{"formula": "BaFe2C2", "sg": "I4/mmm", "case": "-3% biaxial strain in the (001) plane", "xc": "MACE-MPA-0 (machine-learned potential)", "mean atomic volume [Å3/atom]": 13.7}
{"formula": "Ba1 Cu1 Ga3", "sg": "I4mm", "xc": "r²SCAN+SOC", "E_form [eV per atom]": -0.39}
{"formula": "C4 Hf1 Nb1 V2", "sg": "Pmm2", "case": "cell parameters taken from HfNbTi₂C₄", "xc": "DFT-LDA", "density of states N(E) averaged over approximately EF ± 0.2 eV [states/eV per atom]": 0.460}
{"formula": "Ge5 Sn3", "sg": "P4̄m2", "case": "biaxial ε∥ = +1.5%, (110) plane", "xc": "DFT (PBEsol)", "remark": "without LO-TO splitting", "highest-frequency Γ mode without LO–TO splitting [cm-1]": 245}
{"formula": "H1 Hf3 Sn1", "sg": "Pm3̄m", "xc": "DFT (PBEsol)", "remark": "doubtful", "intrinsic resistivity at 300 K [μΩ·cm]": 157.1}
{"formula": "Hf1 Mg1 O6 Sc2", "sg": "R3̄", "xc": "HSE06 hybrid DFT", "E_form [eV per atom]": -3.48}
{"formula": "Al2 Ga1 Sb3", "sg": "Imm2", "xc": "revM06", "theoretical band gap Eg [eV]": 2.56}
{"formula": "InAlSb2", "sg": "Pmmn", "xc": "MACE-MPA-0 (machine-learned potential)", "mean atomic volume [Å3/atom]": 25.9}
{"formula": "Ga1 In3 Se3 Te1", "sg": "Pm", "xc": "r²SCAN+D3(BJ)", "orientationally averaged effective hole mass (harmonic average) [m_0]": 0.735}
{"formula": "Co1 I6 Na2 Sn1", "sg": "R3", "xc": "DFT (PBEsol)", "mean atomic volume [Å3/atom]": 34.0}
{"formula": "Ag1 Cu1 Zr2", "sg": "P4mm", "case": "cell parameters taken from Ti₂AgCu", "xc": "r2SCAN meta-GGA", "ρλ figure of merit for basal-plane transport [10⁻¹⁶ Ω m²]": 9.826, "ρ0 × λ (∥ c) [10⁻¹⁶ Ω m²]": 11.88}
{"formula": "C4 Hf1 Mo2 Ta1", "sg": "Cmmm", "xc": "SevenNet-l3i5 (machine-learned potential)", "modulus of rigidity (Hill average) [GPa]": 120.0, "Hill-averaged Young's modulus [GPa]": 315.5, "Poisson's ratio (Hill)": 0.315, "polycrystalline longitudinal elastic wave velocity vl [km/s]": 6.301, "transverse sound velocity vt of the polycrystalline aggregate [km/s]": 3.272, "θD from the mean sound velocity [K]": 488.7}